First-principles data

1. (10-10)-oriented hafnium mononitride surface in P6<sub>3</sub>/mmc, 10.8-Å-thick slab: PBE work function Φ 3.79 eV; vs lab value: HfN (Fm-3m): work function = 3.7 eV
2. (001)-oriented Al<sub>2</sub>As<sub>3</sub>Ga surface in Immm, 22.4-Å-thick slab: PBEsol work function Φ 4.72 eV
3. Al<sub>5</sub>Co, (001)-oriented film, ~13 Å thick ({111} of the parent cubic lattice), outermost Al replaced by In: PBEsol work function Φ 4.03 eV
4. Sn3Ge2Pb in Imm2, (010) surface, 20.1 Å film: PBEsol work function Φ 4.38 eV
5. (100)-oriented MoNb3CN2 surface in I4mm, #107, 4.4 Å film: r2SCAN work function Φ 3.47 eV
6. ReSSe in R3m, ultrathin sheet, layer count 1: PBE+D3(BJ) work function Φ 4.23 eV
7. (11-20)-oriented B<sub>2</sub>PSb surface in P3m1, 5.2-Å-thick slab: PBE work function Φ 5.36 eV
8. (110)-oriented Si<sub>4</sub>TaTi surface in F222, 6.3-Å-thick slab: PBEsol work function Φ 4.05 eV
9. Li4Ag2PbBi in R3m, (11-20) surface, 11.8 Å film: PBE+D3 work function Φ 3.93 eV
10. (11-20)-oriented FeLiN surface in P6<sub>3</sub>mc, 7.3-Å-thick slab: BLYP (remark: doubtful) work function Φ 2.98 eV
11. manganese thiogallate in R3m, ultrathin sheet, layer count 1: PBE+D3(BJ) (remark: doubtful) work function Φ 5.58 eV
12. TaWMo, (100) film, about 8 Å thick (on the ordered crystal's own axes), with Re for the outermost Mo: WC work function Φ 4.23 eV
13. (001)-oriented Cr3S4-type tricobalt tetraselenide surface, 5.3-Å-thick slab: LDA work function Φ 5.09 eV
14. (010)-oriented TaV<sub>2</sub>W<sub>3</sub> surface in Cmmm, 6.7-Å-thick slab: LDA work function Φ 5.08 eV
15. (100)-oriented Co<sub>2</sub>HfSi<sub>2</sub> surface in I4/mmm, 3.7-Å-thick slab: PBE work function Φ 4.66 eV
16. (100)-oriented beta-AgMgSb surface, 11.1-Å-thick slab: PBE work function Φ 4.01 eV
17. (001)-oriented distrontium cuprate surface in Immm, 6.3-Å-thick slab: PBE work function Φ 1.98 eV
18. (100)-oriented TiW<sub>2</sub> surface in Fmmm, 7.9-Å-thick slab: PBEsol work function Φ 4.04 eV
19. (001)-oriented C54 titanium digermanide surface in Fddd, 11.0-Å-thick slab: PBEsol work function Φ 4.02 eV
20. (110)-oriented AuCoCuPt surface in Pmm2, 6.7-Å-thick slab: PBEsol work function Φ 5.10 eV
21. FeB-type HfSi in Pnma, (100) surface, 6.8 Å film: PBEsol work function Φ 2.95 eV
22. TiNbN2 in I41/amd, (001) surface, 4.3 Å film: PBE work function Φ 2.89 eV
23. (010)-oriented zirconium diphosphide surface in Pnma, 3.5-Å-thick slab: LDA work function Φ 4.66 eV
24. (101)-oriented copper(II) oxide surface in P4<sub>2</sub>/mmc, 10.3-Å-thick slab: PBE work function Φ 5.42 eV; vs lab value: CuO (C2/c): work function = 5.34 eV (photoemission)